* Al9 Ba1 Ir2 (P6/mmm, #191), Hf as a dilute alloying solute: DFT (r2SCAN) (remark: it replaces Al; with a chemical potential of -0.39 eV for the replaced atom) heat of solution from its element 0.89 eV